DFT results

When an interstitial ruthenium atom in Si is calculated with DD-RSH-CAM, the nearest-neighbour distance dNN of Ru (neighbour: Si), charge +1 is 2.41 Å and the nearest-neighbour distance dNN of Ru (neighbour: Si), charge 0 is 2.41 Å.